DFT results

a single Ru-for-Rh substitution in the uppermost atomic plane of Rh(100) was studied in rev-vdW-DF2, where its vertical position of Ru above the clean surface's outermost atoms equals -0.05 Å, its deviation of the ruthenium atom from the regular lattice position equals 0.05 Å, its Ru–Rh nearest-neighbour distance equals 2.60 Å, its Ru Bader charge equals 0.15 e and its max. host atom displacement equals 0.03 Å.